crystal  space group  case  observed  theory  remark  calculated Eg [eV]
C40 TaSi2  P6422, hexagonal  (0001)-plane biaxial strain: +1.5%  unstrained TaSi2 (P6222): band gap 0 eV (a metal, no gap)  PBEsol  -  0.0
FeNi4In5  P4/mmm, tetragonal  -  -  PBEsol+DMFT  -  0.0
Pd6PTe2  I4mm, tetragonal  -  -  r2SCAN  -  0.0
CrPdP  P-62m, hexagonal  parallel spin alignment  -  PBEsol  -  0.0
UFe5Si3  P4/mmm  -  -  WC  doubtful  0.0
MgMoN2  R-3m, rhombohedral  -  -  PBEsol  -  0.0
GdZnAsO  P4/nmm, tetragonal  -  -  LC-ωPBE  -  6.2
YZrNO2  I212121  at 12 GPa  -  DD-PBE0  -  3.6
Mn5Si2Al  I4/mmm, tetragonal  -  -  HSE06  doubtful: it relaxed to a cell whose proportions differ from the given one's by over 8%  0.0
AgGaS2  P3m1, trigonal  fixed AgAlS2 cell  unstrained AgGaS2 (chalcopyrite, I-42d): band gap 2.69 eV (300 K, direct)  r2SCAN  -  1.2
Li2RhGa  F-43m, cubic  (001)-plane biaxial strain: +2.4%  -  HSE12s  -  0.0
Mn4Fe2Pd2CoNi3  I4mm, tetragonal  -  -  r2SCAN  -  0.0
Al3BNAs3  Cm  on the lattice of Ga3BNAs3  -  PBEsol  -  0.0
Ag2HgSiSSe3  Cm, monoclinic  -  -  r2SCAN  -  0.6
HfPt2S2Se4  P-3m1, trigonal  -  -  rev-vdW-DF2  -  0.0
ScWB2  Amm2, orthorhombic  fixed TiWB2 cell  -  v2-sregTM  -  0.0